Simulation summary

1. MgRuIn2 [Cmcm], Os substituting for Ru, 1 in 6: HSE06 hybrid DFT DOS within ~0.4 eV of E_F 0.259 states/eV per atom
2. MgSc6HfN8 [C2/m, no. 12]: HSE06 hybrid DFT calculated largest eigenvalue gap in the neighborhood of the Fermi level 1.217 eV, calculated highest occupied to lowest unoccupied eigenvalue gap 1.217 eV